First-principles data

| Crystal | Symmetry | Functional | Bulk modulus B [GPa] |
|---|---|---|---|
| hexagonal Ga₂MoHf₆ | P-62m | PET-OMat-S (machine-learned potential) | 111 |